| Compound | Symmetry | Theory | Rms displacement at 298 K (Al, c) [Å] | Rms displacement at 298 K (Al, perpendicular to c) [Å] | Rms displacement at 298 K (Si, c) [Å] | Rms displacement at 298 K (Si, perpendicular to c) [Å] | Rms displacement at 298 K (C, c) [Å] | Rms displacement at 298 K (C, perpendicular to c) [Å] |
|---|---|---|---|---|---|---|---|---|
| hexagonal Al4SiC4 | P63mc | r2SCAN meta-GGA | 0.063 | 0.062 | 0.053 | 0.055 | 0.060 | 0.060 |